DFT results

In<sub>2</sub>GaTeSe<sub>2</sub> in P3m1, #156, -0.8% uniaxial strain along [11-20] / r²SCAN+D3(BJ) / V/N 29.7 A^3/atom
Sn2GeSi in Pmm2, -0.75% uniaxial strain along [010] / r2SCAN / density of states N(E) averaged over approximately E<sub>F</sub> ± 0.2 eV 0.036 states/eV per atom / E(ε) − E(0) 0.538 meV per atom / uniaxial stress (+ tensile, − compressive) -0.734 GPa